Task: estimate the SevenNet-l3i5 (machine-learned potential) result for a MnP-type nickel monosilicide(001) slab (11.2 Å thick film).
Answer: surface formation energy 1.69 J m-2

Q: What does GGA-PBEsol give for a substitutional La impurity at the Ba site (LaBa) in TiNbBa2O6 (space group P4/mmm) (x_La = 25%)?
A: The density of electronic states g(E) within roughly 0.4 eV on either side of the Fermi level is 0.272 states/eV per atom.

Task: estimate the GGA-PBEsol result for an ordered Zr0.4Ti0.6N(001) slab (space group C2/m) (14.6 Å thick film).
Answer: density of electronic states g(E) within roughly 0.2 eV on either side of the Fermi level 0.445 states/eV per atom

Q: What does GGA-PBE give for ordered LiI0.25Cl0.75 (space group Pm-3m) (remark: doubtful: the cell and its end members may not have kept one structure)?
A: The mixing energy relative to LiCl and LiI in the Fm-3m structure is 65.85 meV atom⁻¹.